Computed values

## Co-Ir-Zn compound CoIr4Zn (P4/mmm, no. 123), on the lattice of CoPt4Zn
HSE06 results
net magnetic moment: 0.16 μB/atom

## Nb3S4Se4Ti (P3m1, no. 156), at 4.5 GPa
HISS results
remark: doubtful: the cells may be in different spin or electronic states, so their differences needn't come from the stated change
net magnetic moment: 0.08 μB/atom

## Fe-Co-Ni-Pd compound Fe3Co6Ni2Pd4 (Cm, no. 8), Cm order with 33% unlike pairs
r²SCAN results
net magnetic moment: 1.49 μB/atom

## Sc6Ru4FeCo (P4/mmm), +3% uniaxial strain along [100], other dimensions held
PBEsol+SOC results
net magnetic moment: 0.12 μB/atom

## Sr-Mn-Zn compound SrMnZn3 (Pm-3m, no. 221)
r²SCAN results
remark: not the ground state
net magnetic moment: 0.00 μB/atom

## Co-Ni compound Co3Ni (P4/mmm, no. 123)
LDA results
net magnetic moment: 1.32 μB/atom

## chromium cobalt telluride CrCo2Te4 (C2/m, no. 12)
v2-sregTM results
net magnetic moment: 0.59 μB/atom

## Mg-Ta-Co compound MgTaCo2 (Fm-3m, no. 225), on the lattice of MgZrCo2
r²SCAN+SOC results
net magnetic moment: 0.26 μB/atom

## Co-Mn compound Co5Mn2 (C2/m, no. 12), on the lattice of Co5Pd2
BEEF-vdW results
net magnetic moment: 2.07 μB/atom

## rutile O2V (P42/mnm, no. 136), +1.2% shear strain between [110] and [001]
GGA-PBEsol results
net magnetic moment: 0.33 μB/atom

## magnesium manganese carbide MgMn2C (R3m, no. 160)
HISS results
net magnetic moment: 1.99 μB/atom

## BaFeLaO6Ru (I-4, no. 82)
r²SCAN results
net magnetic moment: 0.70 μB/atom

## Fe-Ni compound Fe7Ni (Pmmm, no. 47), -0.75% biaxial strain in the (001) plane
r²SCAN results
net magnetic moment: 2.47 μB/atom

## lithium nickel oxide Li2NiO2 (P-3m1, no. 164), spins up-up-down
GGA-PBEsol results
net magnetic moment: 0.13 μB/atom

## rubidium copper cobalt telluride RbCuCoTe2 (I-4m2, no. 119)
r²SCAN results
net magnetic moment: 0.56 μB/atom

## Co6PdCu (Pmm2)
LDA results
net magnetic moment: 1.22 μB/atom

## Cr-Pd-Zn compound CrPd2Zn6 (C2/m, no. 12)
vdW-DF-C09 results
net magnetic moment: 0.42 μB/atom

## iron cobalt silicide Fe3CoSi4 (R3, no. 146), +2.4% biaxial strain in the (0001) plane
HSE06 results
net magnetic moment: 0.61 μB/atom

## francium chromium sulfide FrCrS2 (R-3m, no. 166), spins tetrahedral
GGA-PBEsol results
net magnetic moment: 0.00 μB/atom

## V-Cr-Sn compound VCr5Sn2 (P-4m2, no. 115), on the lattice of VMo5Sn2
GGA-PBEsol results
remark: doubtful
net magnetic moment: 0.17 μB/atom

## CoNb2O6 (P42/mnm)
GGA-PBEsol results
net magnetic moment: 0.33 μB/atom

## D03 Mn3Si
GGA-PBEsol results
remark: doubtful
net magnetic moment: 0.27 μB/atom

## Ni-Zn-Pb compound Ni6ZnPb (P-6m2, no. 187)
GGA-PBEsol results
net magnetic moment: 0.12 μB/atom

## CaFe2B2 (I4/mmm), at 2 GPa
LDA results
net magnetic moment: 0.26 μB/atom